α-PbO2-type germania in #60, start: r²SCAN, carriers: holes | G₀W₀@r²SCAN | G0W0 hole effective mass along the lightest direction 0.74 m_e | G₀W₀ quasiparticle hole mass in the direction of largest mass 11.97 m_e | assured G0W0 hole DOS effective mass 2.97 m_e | Nv*K* (holes, G_0W_0) 3.0 | assured p-type complexity factor calculated with G0W0 2.8
AlZn₂BiTe₂ in #156, start: r²SCAN, carriers: holes | G₀W₀@r²SCAN | G0W0 hole effective mass along the lightest direction 0.11 m_e | G₀W₀ quasiparticle hole mass in the direction of largest mass 5.99 m_e | assured G0W0 hole DOS effective mass 0.33 m_e | Nv*K* (holes, G_0W_0) 2.8 | assured p-type complexity factor calculated with G0W0 2.8
Pb₄SrSeS₄ in #87, start: r²SCAN, carriers: holes | G₀W₀@r²SCAN | G0W0 hole effective mass along the lightest direction 0.32 m_e | G₀W₀ quasiparticle hole mass in the direction of largest mass 0.59 m_e | assured G0W0 hole DOS effective mass 2.15 m_e | Nv*K* (holes, G_0W_0) 10.2 | assured p-type complexity factor calculated with G0W0 10.2
AlYCa₃GeTe₂O₁₄ in #12, start: r²SCAN, carriers: holes | G₀W₀@r²SCAN | G0W0 hole effective mass along the lightest direction 1.01 m_e | G₀W₀ quasiparticle hole mass in the direction of largest mass 10.65 m_e | assured G0W0 hole DOS effective mass 3.01 m_e | Nv*K* (holes, G_0W_0) 2.6 | assured p-type complexity factor calculated with G0W0 2.4
Ga2GeTe in Pmn21, start: r²SCAN, carriers: holes | G₀W₀@r²SCAN | G0W0 hole effective mass along the lightest direction 0.08 m_e | G₀W₀ quasiparticle hole mass in the direction of largest mass 45.64 m_e | assured G0W0 hole DOS effective mass 0.57 m_e | Nv*K* (holes, G_0W_0) 6.4 | assured p-type complexity factor calculated with G0W0 5.4
Zr₄Hf₃ThO₁₆ in #119, start: r²SCAN, carriers: holes | G₀W₀@r²SCAN | G0W0 hole effective mass along the lightest direction 3.15 m_e | G₀W₀ quasiparticle hole mass in the direction of largest mass 6.50 m_e | assured G0W0 hole DOS effective mass 5.85 m_e | Nv*K* (holes, G_0W_0) 1.9 | assured p-type complexity factor calculated with G0W0 1.9
Ba₃Ti₃O₁₂B₂ in #189, start: r²SCAN, carriers: holes | G₀W₀@r²SCAN | G0W0 hole effective mass along the lightest direction 2.60 m_e | G₀W₀ quasiparticle hole mass in the direction of largest mass 15.05 m_e | assured G0W0 hole DOS effective mass 5.46 m_e | Nv*K* (holes, G_0W_0) 1.6 | assured p-type complexity factor calculated with G0W0 1.6
kyanite-type Al₂GeO₅, start: r²SCAN, carriers: holes | G₀W₀@r²SCAN | G0W0 hole effective mass along the lightest direction 1.36 m_e | G₀W₀ quasiparticle hole mass in the direction of largest mass 7.47 m_e | assured G0W0 hole DOS effective mass 3.72 m_e | Nv*K* (holes, G_0W_0) 2.3 | assured p-type complexity factor calculated with G0W0 2.3
weberite calcium pyroantimonate, start: r²SCAN, carriers: holes | G₀W₀@r²SCAN | G0W0 hole effective mass along the lightest direction 1.72 m_e | G₀W₀ quasiparticle hole mass in the direction of largest mass 9.04 m_e | assured G0W0 hole DOS effective mass 3.72 m_e | Nv*K* (holes, G_0W_0) 2.3 | assured p-type complexity factor calculated with G0W0 2.3
SnZrSi₂Se₆ in #146, start: r²SCAN, carriers: holes | G₀W₀@r²SCAN | G0W0 hole effective mass along the lightest direction 0.79 m_e | G₀W₀ quasiparticle hole mass in the direction of largest mass 4.28 m_e | assured G0W0 hole DOS effective mass 4.23 m_e | Nv*K* (holes, G_0W_0) 9.1 | assured p-type complexity factor calculated with G0W0 8.5
Ca₂Ta₂O₇ (calcium pyrotantalate) in #74, start: r²SCAN, carriers: holes | G₀W₀@r²SCAN | G0W0 hole effective mass along the lightest direction 1.77 m_e | G₀W₀ quasiparticle hole mass in the direction of largest mass 5.61 m_e | assured G0W0 hole DOS effective mass 4.75 m_e | Nv*K* (holes, G_0W_0) 2.5 | assured p-type complexity factor calculated with G0W0 2.5
Sc2SnS4 in Fd-3m, start: r²SCAN, carriers: holes | G₀W₀@r²SCAN | G0W0 hole effective mass along the lightest direction 0.79 m_e | G₀W₀ quasiparticle hole mass in the direction of largest mass 0.79 m_e | assured G0W0 hole DOS effective mass 4.92 m_e | Nv*K* (holes, G_0W_0) 15.4 | assured p-type complexity factor calculated with G0W0 15.4
ordered GaSb₀.₅As₀.₅ in #31, start: r²SCAN, carriers: holes | G₀W₀@r²SCAN | G0W0 hole effective mass along the lightest direction 0.09 m_e | G₀W₀ quasiparticle hole mass in the direction of largest mass 1.07 m_e | assured G0W0 hole DOS effective mass 0.24 m_e | Nv*K* (holes, G_0W_0) 1.3 | assured p-type complexity factor calculated with G0W0 1.3
ordered In₀.₅Ga₀.₅As₀.₅P₀.₅ in #25, start: r²SCAN, carriers: holes | G₀W₀@r²SCAN | G0W0 hole effective mass along the lightest direction 0.12 m_e | G₀W₀ quasiparticle hole mass in the direction of largest mass 1.60 m_e | assured G0W0 hole DOS effective mass 0.37 m_e | Nv*K* (holes, G_0W_0) 1.5 | assured p-type complexity factor calculated with G0W0 1.5